LaNi<sub>4</sub>Al (Cmmm) / HSE06 / theoretical band gap: 0.00 eV